First-principles data

C₂CuTh₂ (I4/mmm)
functional: DFT-r2SCAN
unsigned quadrupole coupling constant (QCC) of Cu: 52.8 MHz
highest zero-field quadrupole resonance frequency of the Cu nuclei: 26.4 MHz
electric field gradient V_zz at C: 0.33 ×10²¹ V/m²
EFG asymmetry parameter η at the C site: 0.00

BiHf₂Sb (P4mm)
functional: DFT-r2SCAN
unsigned quadrupole coupling constant (QCC) of Sb: 86.0 MHz
highest zero-field quadrupole resonance frequency of the Sb nuclei: 25.8 MHz

F₇SrTa (P2₁/m)
functional: DFT-r2SCAN
unsigned quadrupole coupling constant (QCC) of Ta: 643 MHz
highest zero-field quadrupole resonance frequency of the Ta nuclei: 137 MHz

KCr(CO3)2 (R-3)
functional: r²SCAN+U
unsigned quadrupole coupling constant (QCC) of O: 7.86 MHz
highest zero-field quadrupole resonance frequency of the O nuclei: 2.10 MHz

ScCuAl2 (Cmcm)
functional: DFT-r2SCAN
unsigned quadrupole coupling constant (QCC) of Cu: 15.8 MHz
highest zero-field quadrupole resonance frequency of the Cu nuclei: 8.08 MHz
electric field gradient V_zz at Al: 1.26 ×10²¹ V/m²
EFG asymmetry parameter η at the Al site: 0.40
unsigned quadrupole coupling constant (QCC) of Al: 4.46 MHz
highest zero-field quadrupole resonance frequency of the Al nuclei: 1.30 MHz

Cl₉Mn₂RbTl₃ (P-3m1)
functional: r²SCAN+U+rVV10
unsigned quadrupole coupling constant (QCC) of Mn: 10.5 MHz
highest zero-field quadrupole resonance frequency of the Mn nuclei: 3.15 MHz

Au₉Bi₂In (P-1)
functional: DFT-r2SCAN
unsigned quadrupole coupling constant (QCC) of Bi: 141 MHz
highest zero-field quadrupole resonance frequency of the Bi nuclei: 23.4 MHz

ScPd2AuZn2 (P-3m1)
functional: DFT-r2SCAN
unsigned quadrupole coupling constant (QCC) of Pd: 34.9 MHz
highest zero-field quadrupole resonance frequency of the Pd nuclei: 10.5 MHz
electric field gradient V_zz at Zn: 0.33 ×10²¹ V/m²
EFG asymmetry parameter η at the Zn site: 0.00
unsigned quadrupole coupling constant (QCC) of Zn: 0.977 MHz
highest zero-field quadrupole resonance frequency of the Zn nuclei: 0.293 MHz

Br₅CaK₂Na (Cmc2₁)
functional: r²SCAN+rVV10
unsigned quadrupole coupling constant (QCC) of Ca: 1.17 MHz
highest zero-field quadrupole resonance frequency of the Ca nuclei: 0.227 MHz

C₁₂H₁₇ClN₄O (P-1)
functional: r²SCAN+rVV10
unsigned quadrupole coupling constant (QCC) of Cl: 68.3 MHz
highest zero-field quadrupole resonance frequency of the Cl nuclei: 34.4 MHz

C₂CuK₂O₆ (Fdd2)
functional: r²SCAN+U
unsigned quadrupole coupling constant (QCC) of Cu: 49.6 MHz
highest zero-field quadrupole resonance frequency of the Cu nuclei: 25.2 MHz
electric field gradient V_zz at C: 2.98 ×10²¹ V/m²
EFG asymmetry parameter η at the C site: 0.34

Br₆CdKLa (P-31c)
functional: r²SCAN+rVV10
unsigned quadrupole coupling constant (QCC) of La: 9.87 MHz
highest zero-field quadrupole resonance frequency of the La nuclei: 2.11 MHz
electric field gradient V_zz at Cd: -0.69 ×10²¹ V/m²
EFG asymmetry parameter η at the Cd site: 0.00
electric field gradient V_zz at Br: 11.2 ×10²¹ V/m²
EFG asymmetry parameter η at the Br site: 0.97